Relaxed structures from a DFT study of interstitial H near the interface of orthorhombic HfO2(100) on amorphous SiO2

They can include metastable forms and reference structures, such as a clean host or a free molecule. Learned potentials proposed many of the starting structures, and made any amorphous part.

A periodic cell (HHf50O174Si37, net moment 1 μB), relaxed in r2SCAN:
262
Lattice="11.2608 0 0 0.0512 11.2991 0 0 0 25.829" pbc="T T T"
O 9.64 7.982 0.005
O 11.157 10.232 0.029
O 6.701 1.082 0.14
O 2.868 6.018 0.176
O 4.929 7.644 0.217
O 9.267 1.91 0.302
O 0.333 6.766 0.331
O 7.232 8.845 0.267
O 4.85 4.141 0.425
O 2.445 10.919 0.388
Hf 2.404 1.844 0.945
Hf 9.072 4.118 0.953
Hf 1.085 4.957 0.954
Hf 3.542 9.295 1.085
Hf 11.25 8.584 1.184
Hf 4.617 5.876 1.29
Hf 6.804 10.692 1.251
Hf 10.425 0.617 1.434
Hf 5.875 2.793 1.356
Hf 8.196 7.385 1.403
O 8.755 10.703 1.745
O 4.224 1.591 1.781
O 10.864 3.683 1.839
O 6.556 6.182 1.871
O 1.85 8.419 1.89
O 0.952 1.091 2.448
O 7.674 3.319 2.419
O 2.02 3.396 2.431
O 5.321 10.049 2.396
O 8.862 5.588 2.571
O 4.153 7.879 2.643
O 9.896 7.902 2.552
O 6.467 1.013 2.721
O 3.225 5.566 2.668
O 10.998 10.193 2.669
O 0.726 6.099 2.948
O 5.295 3.984 3.038
O 7.483 8.623 2.998
O 3.021 10.666 3.021
O 9.768 1.615 3.118
Hf 4.597 0.509 3.599
Hf 0.267 2.84 3.609
Hf 7.036 5.095 3.64
Hf 2.419 7.296 3.611
Hf 9.243 9.66 3.707
Hf 7.92 1.809 4.014
Hf 3.422 4.056 4.015
Hf 10.27 6.278 4.011
Hf 5.635 8.555 3.958
Hf 1.264 10.836 3.973
O 3.48 1.955 4.453
O 10.297 4.215 4.513
O 5.798 6.491 4.473
O 1.243 8.743 4.496
O 8.063 11.05 4.523
O 0.507 1.284 5.013
O 9.528 8.076 5.045
O 5.045 10.314 5.015
O 7.268 3.557 5.052
O 2.734 5.803 5.115
O 1.668 3.534 5.211
O 8.433 5.806 5.197
O 3.922 8.048 5.238
O 10.672 10.339 5.245
O 6.149 1.293 5.303
O 4.649 4.241 5.724
O 0.166 6.503 5.728
O 6.914 8.784 5.687
O 2.452 11.036 5.718
O 9.12 2.016 5.759
Hf 2.296 1.791 6.265
Hf 9.069 4.072 6.279
Hf 4.553 6.321 6.266
Hf 0.074 8.598 6.253
Hf 6.824 10.852 6.269
Hf 10.322 0.628 6.596
Hf 1.358 5.109 6.65
Hf 8.086 7.396 6.582
Hf 3.64 9.636 6.602
Hf 5.834 2.865 6.652
O 6.398 6.194 7.101
O 1.913 8.508 7.123
O 4.112 1.72 7.176
O 10.895 3.946 7.158
O 8.639 10.777 7.157
O 0.831 1.125 7.574
O 9.867 7.925 7.628
O 5.399 10.194 7.643
O 7.611 3.42 7.704
O 3.148 5.631 7.68
O 8.751 5.658 7.816
O 4.268 7.934 7.836
O 11.002 10.166 7.796
O 6.502 1.145 7.945
O 1.985 3.368 7.908
O 0.766 6.226 8.345
O 7.503 8.514 8.332
O 9.738 1.726 8.425
O 5.238 3.926 8.42
O 3.073 10.762 8.368
Hf 4.724 0.633 8.941
Hf 0.184 2.869 8.928
Hf 6.924 5.193 8.89
Hf 2.501 7.393 8.859
Hf 9.196 9.696 8.856
Hf 1.223 10.78 9.126
Hf 10.17 6.397 9.169
Hf 7.896 1.919 9.328
Hf 3.412 4.017 9.331
Hf 5.682 8.662 9.275
O 1.213 8.723 9.642
O 5.67 6.561 9.67
O 10.27 4.322 9.814
O 8.234 11.207 9.94
O 3.501 1.942 9.955
O 0.642 1.214 10.073
O 2.717 5.809 10.238
O 9.564 8.139 10.218
O 5.123 10.418 10.241
O 10.67 10.339 10.326
O 7.261 3.701 10.389
O 8.377 5.953 10.375
O 3.869 8.155 10.508
O 6.143 1.441 10.592
O 1.588 3.528 10.602
O 6.965 8.906 10.95
O 4.622 4.274 11.043
O 11.261 6.545 11.006
O 9.085 2.194 11.141
O 2.253 10.809 11.113
Hf 4.447 6.366 11.42
Hf 0.14 8.642 11.42
Hf 2.167 1.549 11.492
Hf 9.002 4.259 11.475
Hf 9.937 0.402 11.641
Hf 6.718 10.917 11.635
Hf 1.227 5.255 11.832
Hf 8.218 7.536 11.827
Hf 5.889 3.029 12.091
O 6.366 6.328 12.136
O 1.831 8.212 12.279
Hf 3.372 9.462 12.257
O 0.24 1.51 12.536
O 10.806 3.996 12.505
O 8.447 10.998 12.562
O 3.01 5.782 12.81
O 3.563 1.046 12.866
O 9.882 8.166 12.868
O 10.98 10.302 12.905
O 8.765 5.789 12.963
O 6.148 1.256 13.113
O 4.611 7.714 13.136
O 5.193 10.349 13.052
O 1.896 3.257 13.235
O 7.46 3.784 13.195
Si 0.275 2.867 13.389
Si 6.091 7.195 13.55
O 7.283 8.236 13.533
O 4.554 3.423 13.583
Si 4.832 0.515 13.741
O 0.799 5.844 13.756
Si 10.333 9.27 13.996
H 1.637 0.494 14.119
Si 7.805 5.128 14.12
O 2.772 9.83 14.146
Si 2.281 6.105 14.298
Si 3.163 3.494 14.36
O 6.468 5.977 14.599
O 0.348 8.714 14.802
O 11.001 2.658 14.851
Si 1.923 8.905 15.148
O 9.212 9.61 15.115
O 2.876 4.864 15.157
O 2.569 7.416 15.169
O 4.771 0.683 15.368
O 2.848 2.332 15.45
O 8.694 4.953 15.453
O 0.345 0.271 15.993
Si 11.013 1.751 16.188
Si 4.098 1.827 16.336
O 9.496 7.336 16.386
O 5.023 3.17 16.503
O 9.457 1.571 16.584
Si 9.211 8.924 16.6
Si 9.393 5.755 16.686
O 1.85 9.514 16.668
O 10.788 5.001 17.029
Si 0.602 10.427 17.145
O 0.546 2.608 17.306
O 7.463 3.118 17.265
O 7.787 9.133 17.401
O 10.462 9.613 17.395
Si 6.003 3.615 17.709
O 3.681 1.387 17.847
Si 8.638 2.191 17.827
Si 11.047 3.8 18.101
O 6.063 5.189 18.118
O 8.608 5.581 18.073
O 0.967 11.239 18.5
O 7.966 0.99 18.66
O 9.684 3.103 18.679
Si 7.068 8.909 18.868
O 5.541 2.781 19.012
Si 7.317 5.815 18.977
O 5.45 9.052 19.149
Si 4.249 1.861 19.311
O 0.674 4.313 19.321
O 7.305 7.382 19.294
O 1.254 6.898 19.674
Si 8.409 0.107 19.934
O 7.781 9.948 19.881
O 10.044 11.298 19.945
Si 0.327 10.931 19.951
O 4.733 0.56 20.114
O 0.495 9.352 20.135
O 3.281 2.665 20.356
O 7.46 5.053 20.388
Si 1.157 5.428 20.352
O 3.061 8.738 20.372
Si 1.534 8.224 20.57
Si 4.671 8.784 20.571
O 2.63 5.107 20.902
O 0.962 0.48 21.124
O 5.076 4.36 21.174
O 7.993 0.894 21.257
O 5.162 7.429 21.316
Si 3.565 3.908 21.399
O 0.179 5.5 21.647
Si 4.689 0.186 21.693
Si 6.576 4.621 21.667
O 5.057 9.914 21.673
O 1.111 7.901 22.104
O 7.218 3.268 22.247
O 3.256 0.451 22.328
Si 7.238 1.673 22.414
Si 1.687 0.681 22.537
O 5.747 1.067 22.539
O 6.488 5.775 22.804
Si 0.458 6.589 22.821
Si 5.445 7.019 22.863
O 3.384 3.675 23.001
O 1.394 2.155 23.138
O 4.069 6.68 23.628
O 1.241 10.894 23.646
O 10.355 6.757 23.663
O 6.155 8.219 23.718
O 8.094 1.412 23.768
O 1.605 6.166 23.864
Si 2.523 2.857 24.111
Si 2.81 6.942 24.647
O 3.32 1.74 24.942
O 2.634 8.473 25.141
Si 5.859 8.678 25.222
Si 1.145 11.072 25.232
Si 7.901 1.927 25.259
Si 10.141 6.432 25.252
O 1.883 3.581 25.476
O 10.633 4.78 25.504
O 7.407 3.427 25.615
O 5.188 10.104 25.607
O 0.587 1.242 25.754
O 8.594 5.889 25.799

A periodic cell (HHf50O174Si37, net moment 1 μB), relaxed in r2SCAN:
262
Lattice="11.2608 0 0 0.0512 11.2991 0 0 0 25.829" pbc="T T T"
O 11.147 10.234 0.021
O 6.7 1.086 0.124
O 2.862 6.02 0.153
O 4.922 7.652 0.213
O 9.266 1.916 0.305
O 0.333 6.77 0.313
O 7.227 8.852 0.267
O 4.85 4.148 0.406
O 2.434 10.922 0.374
Hf 2.396 1.843 0.941
Hf 9.068 4.122 0.945
Hf 1.082 4.964 0.951
Hf 3.535 9.302 1.079
Hf 11.244 8.584 1.173
Hf 6.799 10.7 1.242
Hf 5.869 2.797 1.338
Hf 4.608 5.879 1.277
Hf 10.42 0.616 1.428
Hf 8.19 7.386 1.392
O 8.75 10.705 1.737
O 4.221 1.594 1.769
O 10.859 3.691 1.834
O 6.548 6.186 1.858
O 1.844 8.421 1.878
O 0.945 1.09 2.441
O 7.665 3.321 2.405
O 2.011 3.394 2.422
O 5.316 10.051 2.386
O 9.889 7.902 2.54
O 3.204 5.567 2.645
O 8.852 5.589 2.562
O 4.145 7.88 2.636
O 6.462 1.016 2.705
O 10.992 10.192 2.662
O 0.714 6.105 2.936
O 5.284 3.992 3.019
O 7.479 8.62 2.993
O 3.015 10.668 3.007
O 9.763 1.617 3.11
Hf 4.594 0.512 3.589
Hf 0.258 2.841 3.601
Hf 7.026 5.097 3.627
Hf 2.41 7.298 3.601
Hf 9.236 9.659 3.698
Hf 5.63 8.555 3.948
Hf 7.915 1.809 4.001
Hf 3.411 4.058 3.998
Hf 10.259 6.28 4.001
Hf 1.259 10.834 3.965
O 3.467 1.957 4.431
O 10.289 4.216 4.504
O 5.789 6.491 4.462
O 1.236 8.744 4.487
O 8.057 11.049 4.51
O 0.5 1.284 5.008
O 7.261 3.555 5.035
O 9.52 8.077 5.035
O 5.038 10.313 5.002
O 2.723 5.803 5.098
O 1.658 3.536 5.197
O 8.423 5.807 5.188
O 3.916 8.044 5.23
O 10.666 10.338 5.242
O 6.144 1.291 5.277
O 4.64 4.242 5.705
O 0.152 6.507 5.716
O 6.908 8.784 5.678
O 2.445 11.036 5.706
O 9.113 2.012 5.752
Hf 0.062 8.6 6.248
Hf 2.29 1.793 6.25
Hf 9.057 4.07 6.269
Hf 4.546 6.317 6.254
Hf 6.82 10.854 6.254
Hf 10.322 0.627 6.592
Hf 5.829 2.862 6.63
Hf 1.339 5.111 6.633
Hf 8.079 7.397 6.573
Hf 3.63 9.632 6.587
O 4.116 1.707 7.126
O 6.388 6.201 7.091
O 1.9 8.499 7.108
O 8.639 10.771 7.143
O 10.876 3.948 7.153
O 0.834 1.125 7.575
O 9.858 7.926 7.621
O 5.394 10.185 7.623
O 7.606 3.412 7.687
O 3.13 5.634 7.663
O 8.735 5.657 7.81
O 4.253 7.933 7.833
O 11.009 10.174 7.807
O 6.497 1.143 7.917
O 1.958 3.382 7.883
O 0.747 6.238 8.332
O 7.5 8.519 8.328
O 3.064 10.741 8.35
O 9.741 1.711 8.424
O 5.229 3.938 8.387
Hf 2.476 7.405 8.843
Hf 4.716 0.619 8.911
Hf 0.173 2.867 8.932
Hf 6.912 5.18 8.879
Hf 9.192 9.703 8.851
Hf 1.23 10.818 9.138
Hf 10.151 6.382 9.164
Hf 7.889 1.899 9.316
Hf 3.393 4.032 9.279
Hf 5.684 8.657 9.255
O 5.667 6.567 9.658
O 1.228 8.761 9.664
O 3.469 1.95 9.792
O 10.263 4.32 9.817
O 8.194 11.181 9.917
O 0.675 1.243 10.099
O 2.691 5.828 10.219
O 9.547 8.138 10.211
O 5.12 10.405 10.229
O 10.671 10.359 10.342
O 7.248 3.671 10.356
O 8.361 5.934 10.376
O 3.854 8.155 10.504
O 6.134 1.411 10.568
O 1.612 3.54 10.603
O 4.596 4.313 10.994
O 11.253 6.55 10.992
O 6.945 8.899 10.961
O 9.108 2.176 11.122
O 2.386 10.877 11.132
Hf 4.432 6.359 11.398
Hf 0.102 8.631 11.41
Hf 2.28 1.622 11.49
Hf 8.954 4.228 11.487
Hf 6.701 10.91 11.626
Hf 9.98 0.42 11.674
Hf 1.214 5.253 11.814
Hf 8.187 7.511 11.822
Hf 5.736 2.989 12.029
O 6.343 6.326 12.125
Hf 3.372 9.403 12.209
O 1.799 8.22 12.281
O 10.811 3.958 12.471
O 8.432 11.053 12.547
O 0.333 1.454 12.601
O 2.996 5.781 12.801
O 9.848 8.144 12.86
O 10.96 10.273 12.921
O 8.731 5.756 12.967
O 6.015 1.227 13.111
O 4.588 7.709 13.13
O 5.128 10.328 13.085
O 7.41 3.746 13.182
O 1.91 3.256 13.266
O 3.255 0.83 13.359
Si 0.29 2.856 13.379
Si 6.067 7.175 13.547
O 7.258 8.218 13.537
O 4.531 3.402 13.643
O 0.78 5.84 13.739
H 2.682 0.145 13.839
Si 4.829 0.448 13.872
Si 10.288 9.24 13.994
Si 7.755 5.079 14.111
O 2.652 9.873 14.133
Si 2.26 6.107 14.284
Si 3.15 3.5 14.416
O 6.423 5.948 14.585
O 10.988 2.686 14.837
O 0.287 8.673 14.82
O 2.55 7.437 15.133
Si 1.857 8.901 15.145
O 9.161 9.597 15.099
O 2.845 4.885 15.178
O 4.814 0.661 15.49
O 2.857 2.343 15.527
O 8.644 4.953 15.461
O 0.383 0.295 15.93
Si 11.03 1.767 16.162
Si 4.11 1.839 16.411
O 9.467 7.338 16.402
O 9.482 1.562 16.579
O 5.034 3.177 16.563
Si 9.177 8.928 16.592
Si 9.368 5.75 16.682
O 1.803 9.514 16.665
O 10.774 5.002 17.004
Si 0.567 10.46 17.113
O 0.565 2.627 17.276
O 7.481 3.096 17.297
O 7.759 9.141 17.401
O 10.42 9.66 17.362
Si 8.672 2.174 17.832
Si 6.032 3.603 17.761
O 3.685 1.395 17.914
Si 11.062 3.81 18.079
O 8.62 5.566 18.091
O 6.082 5.176 18.163
O 0.844 0.004 18.458
O 8.027 0.954 18.656
O 9.718 3.091 18.677
Si 7.072 8.907 18.879
Si 7.34 5.813 19.006
O 5.578 2.762 19.064
O 5.459 9.053 19.167
O 0.698 4.33 19.291
O 7.324 7.382 19.3
Si 4.276 1.858 19.371
O 1.289 6.901 19.66
O 7.802 9.933 19.892
Si 0.345 10.946 19.937
Si 8.428 0.092 19.956
O 0.553 9.366 20.049
O 10.059 11.278 20.052
O 4.752 0.55 20.162
Si 1.171 5.434 20.338
O 3.308 2.664 20.408
O 7.487 5.063 20.424
O 3.085 8.732 20.407
Si 1.55 8.231 20.552
Si 4.694 8.778 20.594
O 2.634 5.107 20.909
O 1.036 0.474 21.091
O 7.957 0.903 21.244
O 5.087 4.388 21.189
O 5.196 7.418 21.321
Si 3.579 3.926 21.427
O 0.177 5.514 21.621
Si 4.709 0.168 21.739
Si 6.588 4.627 21.692
O 5.088 9.898 21.703
O 1.063 7.932 22.074
O 7.212 3.265 22.269
O 3.276 0.418 22.377
Si 7.24 1.671 22.429
Si 1.706 0.678 22.532
O 5.756 1.056 22.591
O 6.502 5.773 22.837
Si 0.444 6.607 22.797
Si 5.46 7.017 22.873
O 3.398 3.702 23.027
O 1.418 2.16 23.119
O 4.072 6.692 23.621
O 10.344 6.753 23.648
O 1.216 10.904 23.632
O 6.166 8.221 23.723
O 8.123 1.409 23.765
O 1.603 6.195 23.829
Si 2.528 2.864 24.114
Si 2.805 6.954 24.631
O 3.322 1.745 24.945
O 2.631 8.483 25.13
Si 10.136 6.433 25.239
Si 5.856 8.685 25.221
Si 1.133 11.076 25.221
Si 7.907 1.929 25.253
O 1.875 3.582 25.474
O 10.631 4.784 25.496
O 7.408 3.429 25.6
O 5.184 10.111 25.6
O 0.578 1.245 25.745
O 8.59 5.89 25.789
O 9.635 7.983 25.822

A periodic cell (HHf50O174Si37, net moment 1 μB), relaxed in r2SCAN:
262
Lattice="11.2608 0 0 0.0512 11.2991 0 0 0 25.829" pbc="T T T"
O 11.155 10.24 0.027
O 6.702 1.088 0.134
O 2.861 6.026 0.18
O 4.927 7.652 0.212
O 9.271 1.916 0.292
O 0.329 6.773 0.323
O 7.233 8.854 0.254
O 4.858 4.154 0.408
O 2.444 10.928 0.38
Hf 2.403 1.854 0.938
Hf 9.072 4.124 0.94
Hf 1.081 4.964 0.947
Hf 3.545 9.308 1.081
Hf 11.252 8.591 1.178
Hf 6.81 10.698 1.243
Hf 5.878 2.803 1.342
Hf 4.62 5.883 1.285
Hf 10.426 0.627 1.429
Hf 8.198 7.396 1.394
O 8.76 10.716 1.734
O 4.227 1.603 1.764
O 10.864 3.689 1.829
O 6.558 6.198 1.862
O 1.852 8.43 1.88
O 0.956 1.102 2.439
O 7.676 3.329 2.405
O 2.021 3.41 2.418
O 5.318 10.061 2.378
O 9.897 7.912 2.542
O 8.867 5.598 2.557
O 4.154 7.891 2.632
O 6.47 1.022 2.713
O 3.232 5.578 2.666
O 10.998 10.204 2.666
O 0.73 6.109 2.935
O 5.3 3.998 3.021
O 7.487 8.648 2.978
O 3.022 10.678 3.007
O 9.772 1.627 3.11
Hf 4.599 0.522 3.585
Hf 0.27 2.852 3.602
Hf 7.044 5.108 3.627
Hf 2.422 7.309 3.603
Hf 9.248 9.67 3.703
Hf 5.64 8.571 3.942
Hf 7.926 1.821 4.007
Hf 3.428 4.068 4.008
Hf 10.275 6.292 4.001
Hf 1.266 10.846 3.965
O 3.486 1.97 4.437
O 10.301 4.23 4.501
O 5.806 6.506 4.459
O 1.244 8.755 4.481
O 8.077 11.066 4.514
O 0.511 1.297 5.004
O 7.278 3.573 5.041
O 9.537 8.088 5.031
O 5.051 10.33 4.993
O 2.74 5.819 5.11
O 1.677 3.546 5.201
O 8.436 5.825 5.176
O 3.931 8.065 5.22
O 6.163 1.307 5.297
O 10.683 10.348 5.255
O 4.666 4.26 5.706
O 0.167 6.515 5.721
O 6.922 8.801 5.662
O 2.459 11.056 5.699
O 9.128 2.034 5.752
Hf 4.571 6.338 6.244
Hf 2.302 1.806 6.254
Hf 9.076 4.097 6.269
Hf 0.082 8.607 6.255
Hf 6.836 10.86 6.256
Hf 10.324 0.644 6.594
Hf 5.85 2.885 6.637
Hf 1.368 5.125 6.643
Hf 8.099 7.416 6.573
Hf 3.641 9.656 6.578
O 4.128 1.753 7.145
O 10.905 3.965 7.141
O 6.401 6.218 7.096
O 1.928 8.506 7.09
O 8.649 10.79 7.15
O 0.835 1.153 7.568
O 9.868 7.96 7.607
O 5.391 10.221 7.608
O 7.624 3.44 7.698
O 3.181 5.633 7.672
O 8.749 5.688 7.783
O 4.284 7.953 7.816
O 11.014 10.193 7.835
O 6.522 1.164 7.938
O 1.997 3.387 7.901
O 0.799 6.232 8.339
O 7.496 8.565 8.304
O 3.073 10.825 8.328
O 9.742 1.733 8.413
O 5.253 3.933 8.417
Hf 2.537 7.395 8.826
Hf 4.732 0.664 8.903
Hf 0.183 2.881 8.909
Hf 6.94 5.21 8.883
Hf 9.204 9.713 8.854
Hf 1.247 10.826 9.14
Hf 10.182 6.395 9.166
Hf 7.906 1.948 9.321
Hf 3.425 4.049 9.311
Hf 5.689 8.681 9.254
O 1.396 8.827 9.613
O 5.669 6.568 9.664
O 10.227 4.277 9.773
O 3.518 1.974 9.929
O 8.284 11.239 9.946
O 0.609 1.236 10.095
O 9.425 8.136 10.191
O 5.151 10.454 10.181
O 2.706 5.833 10.25
O 7.278 3.713 10.396
O 8.353 5.954 10.372
O 10.706 10.29 10.438
O 3.903 8.173 10.514
O 6.159 1.465 10.589
O 1.593 3.544 10.594
O 4.628 4.287 11.043
O 6.921 8.929 10.95
O 11.09 6.353 11.099
O 2.314 10.868 11.112
O 9.098 2.212 11.155
Hf 0.114 8.413 11.166
Hf 4.454 6.384 11.42
Hf 2.196 1.594 11.462
Hf 9.034 4.308 11.47
Hf 9.903 0.446 11.632
Hf 6.672 10.933 11.627
Hf 8.193 7.574 11.806
Hf 1.255 5.227 11.864
Hf 5.916 3.065 12.084
O 6.364 6.356 12.149
O 1.775 8.139 12.214
Hf 3.287 9.421 12.234
O 10.81 3.965 12.519
O 8.419 11.016 12.535
O 0.332 1.487 12.575
O 9.861 8.455 12.739
O 3.036 5.788 12.83
O 3.465 1.128 12.951
O 8.8 5.872 12.985
O 5.085 10.391 13.002
O 6.091 1.271 13.099
O 1.911 3.319 13.242
O 7.491 3.844 13.185
O 4.596 7.739 13.151
Si 0.308 2.867 13.399
O 10.792 10.699 13.412
O 7.262 8.295 13.517
O 4.587 3.459 13.593
Si 6.086 7.237 13.555
Si 4.763 0.545 13.729
O 0.815 5.824 13.789
H 0.306 11.084 13.847
Si 7.83 5.185 14.121
Si 10.236 9.273 14.072
O 2.588 9.876 14.092
Si 2.3 6.103 14.31
Si 3.194 3.518 14.365
O 6.495 6.032 14.61
O 0.281 8.676 14.781
O 11.038 2.646 14.861
Si 1.86 8.893 15.13
O 2.918 4.883 15.181
O 2.564 7.439 15.153
O 9.097 9.493 15.183
O 4.743 0.669 15.365
O 2.848 2.351 15.447
O 8.7 4.974 15.467
O 0.404 0.266 15.956
Si 11.043 1.739 16.192
Si 4.087 1.819 16.338
O 5.032 3.146 16.518
O 9.542 7.301 16.508
O 9.489 1.526 16.578
Si 9.4 5.712 16.736
Si 9.189 8.874 16.683
O 1.805 9.479 16.659
O 10.785 4.936 17.059
Si 0.593 10.429 17.143
O 0.567 2.57 17.329
O 7.478 3.061 17.266
O 10.44 9.646 17.394
O 7.776 9.084 17.481
Si 6.023 3.566 17.725
O 3.667 1.372 17.847
Si 8.648 2.123 17.821
Si 11.045 3.74 18.134
O 8.614 5.517 18.119
O 6.08 5.134 18.156
O 0.939 11.257 18.488
O 7.982 0.9 18.628
O 9.687 3.021 18.695
Si 7.057 8.858 18.94
O 5.563 2.716 19.02
Si 7.326 5.763 19.025
O 5.44 9.001 19.178
Si 4.247 1.827 19.313
O 0.656 4.251 19.363
O 7.31 7.329 19.352
O 1.209 6.852 19.664
Si 8.4 0.07 19.947
Si 0.322 10.912 19.945
O 7.754 9.915 19.95
O 10.033 11.243 19.979
O 4.707 0.516 20.115
O 0.508 9.33 20.074
O 3.288 2.651 20.349
O 7.478 5.001 20.434
Si 1.142 5.391 20.366
O 3.044 8.667 20.354
Si 1.51 8.184 20.544
Si 4.644 8.734 20.587
O 2.63 5.095 20.889
O 0.968 0.452 21.116
O 7.99 0.927 21.227
O 5.076 4.35 21.165
O 5.154 7.388 21.331
Si 3.565 3.896 21.39
Si 4.67 0.15 21.698
Si 6.565 4.592 21.701
O 0.179 5.467 21.669
O 4.998 9.87 21.689
O 1.07 7.893 22.078
O 3.249 0.459 22.336
O 7.174 3.238 22.305
Si 7.23 1.641 22.423
Si 1.678 0.677 22.534
O 5.755 1 22.537
O 6.477 5.75 22.832
Si 0.445 6.583 22.821
Si 5.442 6.998 22.881
O 3.378 3.669 22.99
O 1.382 2.156 23.123
O 4.064 6.67 23.642
O 1.23 10.893 23.642
O 10.34 6.759 23.655
O 6.156 8.209 23.715
O 8.1 1.373 23.767
O 1.599 6.182 23.86
Si 2.512 2.858 24.101
Si 2.803 6.95 24.652
O 3.311 1.742 24.93
O 2.631 8.483 25.134
Si 7.906 1.923 25.249
Si 10.135 6.439 25.246
Si 5.858 8.684 25.215
Si 1.143 11.079 25.229
O 1.878 3.589 25.463
O 10.631 4.788 25.493
O 7.414 3.426 25.593
O 5.188 10.111 25.592
O 0.586 1.25 25.745
O 8.59 5.897 25.79
O 9.64 7.992 25.825
